Simulation summary

[SevenNet-l3i5 (machine-learned potential)] ferroelectric LiTaO3 [R3c]: formation energy from the elements = -2.71 eV/atom [expt.: formation enthalpy -1419.2 kJ/mol (hexagonal, 298 K)]